{"compound": "(110) tetragonal RuNiAl₂ surface", "space_group": "P4/mmm", "system": "film thickness 4.2 Å", "method": "DFT (LDA)", "workfunction [eV]": 5.04}
{"compound": "Ti3GeS4Se4", "system": "sheet", "method": "PET-OMAD-S (machine-learned potential)", "remark": "doubtful: the cell and its end members may not have kept one structure", "ΔE_mix vs. isostructural 2D TiSSe and 2D GeSSe [meV/atom]": 33.08}